- GaN, pair made of interstitial hydrogen and sulfur replacing nitrogen, overall spin moment 1 μB when the defect charge is +1, 0 μB when it is 0, metastable arrangement when it is +1: DFT-HSE06 (remark: one charge is never the lowest (negative U); the pair isn't bound at some charges; such barriers missed their lab check, and real ones can be far lower) classical thermal barrier for electron capture from the 1D configuration-coordinate model, starting charge state +1 0.14 eV, Marcus barrier height for electron trapping at the defect with charge +1 0.26 eV, classical activation energy for hole capture at charge 0, from the CC diagram 0.13 eV, Marcus-theory energy barrier to hole capture, initial charge 0 0.03 eV